Computed values

Q: What does PBE give for silver indium ditelluride [R3m]?
A: The density of states within about 0.2 eV of the Fermi level is 0.195 states/eV per atom.

Q: What does PBE+D3(BJ) give for SbNbBi2F2 [P-6m2]?
A: The density of states within about 0.2 eV of the Fermi level is 0.433 states/eV per atom.

Task: estimate the PBEsol result for RbLi2PbSe4 [I4mm] (remark: doubtful).
Answer: density of states within about 0.2 eV of the Fermi level 0.220 states/eV per atom

Q: What does r2SCAN give for NbW [Cmmm]?
A: The density of states within about 0.2 eV of the Fermi level is 0.644 states/eV per atom and the mean Fermi velocity is 7.265 10⁵ m/s.

Q: What does PBEsol give for a 2D slab of WReS4?
A: The density of states within about 0.2 eV of the Fermi level is 0.292 states/eV per atom.

Q: What does PBE give for Os2AuZn4Ga [R-3m]?
A: The density of states within about 0.2 eV of the Fermi level is 0.373 states/eV per atom.

Task: estimate the LDA result for Cd2Al [I4/mmm] (remark: doubtful).
Answer: density of states within about 0.2 eV of the Fermi level 0.361 states/eV per atom

Task: estimate the WC result for a 2D slab of Hf2ZrTaSe8 (-1% in-plane uniaxial strain perpendicular to the shortest lattice vector).
Answer: density of states within about 0.2 eV of the Fermi level 0.304 states/eV per atom

Task: estimate the PBE+D3 result for SrSbP [P4/nmm] (remark: doubtful: the k-mesh, or the interpolation on it, may be too coarse).
Answer: density of states within about 0.2 eV of the Fermi level 0.096 states/eV per atom

Task: estimate the PBE+rVV10L result for ZnSiAsSb [R3m].
Answer: density of states within about 0.2 eV of the Fermi level 0.345 states/eV per atom and mean Fermi velocity 4.355 10⁵ m/s

Task: estimate the LDA result for Ni4AgCuSn2 [R-3m].
Answer: density of states within about 0.2 eV of the Fermi level 0.519 states/eV per atom

Q: What does PBEsol give for FeCoNiPt [P4/mmm] (using the FePdNiPt cell parameters)?
A: The density of states within about 0.2 eV of the Fermi level is 0.908 states/eV per atom, the spin polarisation near the Fermi level is -62.59 % and the largest spin moment on one atom is 2.948 μB.

Q: What does WC give for RuTi2 [Fm-3m] (using the CoTi2 cell parameters)?
A: The density of states within about 0.2 eV of the Fermi level is 1.402 states/eV per atom.

Q: What does LDA give for K2CuGaCl6 [Fm-3m] (remark: doubtful)?
A: The density of states within about 0.2 eV of the Fermi level is 0.087 states/eV per atom.

Q: What does WC give for trinickel silicide [Pm-3m]?
A: The density of states within about 0.2 eV of the Fermi level is 0.551 states/eV per atom and the mean Fermi velocity is 1.509 10⁵ m/s.

Q: What does PBEsol give for In2CO [P3m1]?
A: The density of states within about 0.2 eV of the Fermi level is 0.198 states/eV per atom and the mean Fermi velocity is 4.048 10⁵ m/s.

Task: estimate the PBE result for AlBNAs [Pmm2] (using the GaBNAs cell parameters).
Answer: density of states within about 0.2 eV of the Fermi level 0.303 states/eV per atom and mean Fermi velocity 5.848 10⁵ m/s

Q: What does PBEsol give for Ga4BAs2Sb3 [R3m] (remark: doubtful)?
A: The density of states within about 0.2 eV of the Fermi level is 0.035 states/eV per atom.

Q: What does PBEsol give for CaOsS3 [I4/mcm]?
A: The density of states within about 0.2 eV of the Fermi level is 0.483 states/eV per atom.

Q: What does PBEsol give for TaTiSi2 [R-3m] (biaxially strained by -3% in the (0001) plane, cell otherwise fixed)?
A: The density of states within about 0.2 eV of the Fermi level is 0.542 states/eV per atom, the mean Fermi velocity is 4.275 10⁵ m/s, the energy relative to the unstrained cell is 29.56 meV/atom and the mean in-plane stress, positive in tension is -10.03 GPa.

Task: estimate the PBEsol result for Pd5NiGe3 [Amm2].
Answer: density of states within about 0.2 eV of the Fermi level 0.231 states/eV per atom

Task: estimate the PBEsol result for TiSnO [P3m1].
Answer: density of states within about 0.2 eV of the Fermi level 0.470 states/eV per atom and mean Fermi velocity 4.027 10⁵ m/s

Q: What does PBE give for MoRu2Al [Fm-3m]?
A: The density of states within about 0.2 eV of the Fermi level is 0.972 states/eV per atom, the mean Fermi velocity is 2.395 10⁵ m/s, the shear modulus (Hill average) is 82.88 GPa, the Young's modulus (Hill average) is 223.4 GPa, the elastic constant C11 is 318.4 GPa and the elastic constant C12 is 207.5 GPa.

Task: estimate the PBE result for TaNbSe8 [P422] (-2.25% biaxial strain in the (001) plane).
Answer: density of states within about 0.2 eV of the Fermi level 0.259 states/eV per atom, energy relative to the unstrained cell 11.30 meV/atom and mean in-plane stress, positive in tension -3.325 GPa